Calculations on an H atom (of a hydroxyl; nearest O at 1.014 and 1.55 Å; its O has Ga at 1.85 Å (which has 4 O), Zn at 1.93 Å (4 O)) at interstitial H (charge -1; as a hydroxyl; nearest metals Ga at 2.3 Å, Zn at 2.5 Å, Ga at 2.7 Å, Ga at 2.8 Å and Zn at 3.0 Å) in low-density amorphous InGaZnO4 (4.75 g/cm³) with LAK on r2SCAN geometries (remark: such values missed their lab check, which had only other elements; a learned potential made the glass; it may ionize in a larger cell; metals trap two of the electrons, and in HSE06 such forms are almost never as stable as charge +1; includes a lasting rearrangement of the glass) yield an electric quadrupole coupling constant C_Q of the ²H nucleus of 0.158 MHz and a η (EFG) of 0.20.